DFT results

With rSCAN, we obtain for Na2CdBr4 [Cmmm] (-0.75% uniaxial strain along [001]) a theoretical band gap of 3.7 eV. With DFT (r2SCAN), we obtain for weberite-type Gd$_3$NbO$_7$ [C222$_1$] a theoretical band gap of 3.0 eV. With DFT (PBEsol), we obtain for MnAgIn2Te4 [I-42m] (+1.5% biaxial strain in the (001) plane) a magnetic moment of 0.5 μB per atom. Calculations on Ca$_2$Ti$_2$As$_2$OCl$_2$ [I4/mmm] with DFT (PBEsol) yield a magnetic moment of 0.0 μB per atom. Calculations on Eu$_3$Sn$_2$Se$_2$Te$_3$ [C2/m] (fixed Cd$_3$Sn$_2$Se$_2$Te$_3$ cell) with hybrid DFT (HSE06) yield a largest spin moment on one atom of 6.914 μB. With PET-OMat-S (machine-learned potential), we obtain for La$_4$Cu$_4$As$_3$P [Imm2] (P = 1.5 GPa) a volume of 21 Å³ per atom. With DFT (LDA), we obtain for Mg$_2$SnSiAs$_4$ [I$\bar{4}$] ((100) biaxial strain, ε = -1%) a hole mass (harmonic mean over directions) of 0.256 m_e, an energy relative to the unstrained cell of 1.290 meV/atom and a mean in-plane stress, positive in tension of -0.785 GPa. Calculations on CH$_3$N$_3$O$_2$S [P$\bar{1}$] (+3% strain applied along the [001] axis) with r2SCAN+rVV10 yield a theoretical band gap of 4.5 eV.